Computed values

r²SCAN predicts that MnRhRuSb (No. 216) has a unscreened plasma energy of free electrons of 4.07 eV, a lowest plasmon of 18.17 eV, a sunlight absorbed by an opaque piece of 52 %, a daylight through a 10 nm film of 28 % and a mean interband ε2 from 800 to 2500 nm of 16.

r²SCAN gives Pd2AgZn3 (P4/mmm) (remark: metallic, and in good metals electrons carry most of the heat) a bulk over shear modulus of 3.99, a longitudinal sound speed of 4.26 km/s, a transverse sound speed of 1.85 km/s, a mean sound speed of 2.09 km/s, a Debye temperature of 255 K and a minimum lattice thermal conductivity of 0.75 W/(m K).

r²SCAN gives Ca2NiAu (Amm2) a states at the Fermi level per eV per atom of its element (Ca 3d) of 0.22, a states at the Fermi level per eV per atom of its element (Ni 3d) of 0.39 and a states at the Fermi level per eV per atom of its element (Au 5d) of 0.041.

r²SCAN predicts that PtS₂TeY₄ (No. 10) has a states at Fermi level with spin-orbit coupling of 0.62 per eV per atom.